1. orthorhombic SrWO<sub>4</sub> [Cmc2<sub>1</sub>, no. 36]: DFT (PBEsol) (remark: doubtful) energy relative to the I41/a structure 71.43 meV/atom
2. orthorhombic PbWO<sub>4</sub> [Cmcm, no. 63]: DFT (PBEsol) (remark: doubtful: two programs disagree under PBEsol) energy relative to the I41/a structure 39.67 meV/atom